compound & method & remark & result \\
\hline
P63/mmc V2AlC(0001) on P212121 BaGeO3(001) & r²SCAN+rVV10 & this method failed a lab check: work of separation & work per unit area to separate the interface into two free surfaces 1.81 J m-2 \\
Ti3Sb on c-BN(001) & r²SCAN with HSE06 band edges & this method failed its lab check & Schottky barrier Φ$_n$ 3.06 eV; Schottky barrier Φ$_p$ 2.72 eV \\
Yb$_3$Ge$_5$ deposited on SiGe(001) & r²SCAN with HSE06 band edges & - & Schottky barrier Φ$_n$ 0.41 eV; Schottky barrier Φ$_p$ 0.63 eV \\
Ge–Zn$_{0.125}$Mg$_{0.875}$S$_{0.875}$Se$_{0.125}$ heterointerface, (110) orientation, at the in-plane lattice constant of Ge & HSE06+SOC & - & valence-band edge of Ge above that of Zn$_{0.125}$Mg$_{0.875}$S$_{0.875}$Se$_{0.125}$ 2.935 eV; calculated bandgap of Ge 0.716 eV; calculated bandgap of Zn$_{0.125}$Mg$_{0.875}$S$_{0.875}$Se$_{0.125}$ 4.015 eV \\
monoclinic Al$_2$O$_3$(100)/cubic CdS(100) interface & r²SCAN+rVV10 & - & work per unit area to separate the interface into two free surfaces 0.53 J m-2; shortest interfacial contact distance 2.36 Å; interface dipole -0.17 eV \\
MnP-structured NiSi(011) covered by Zr(0001) & r²SCAN+rVV10 & - & vertical distance across the interface 1.42 Å \\
a-Hf$_{0.5}$Ti$_{0.5}$O$_{1.71}$N$_{0.19}$/4H-SiC interface & dielectric-dependent PBE0 & a learned potential made the glass & calculated insulator band gap 4.306 eV \\
Ti$_2$AlC deposited on GaN(000$\bar{1}$) & r2SCAN & - & areal energy density of the interface -1.14 J m-2 \\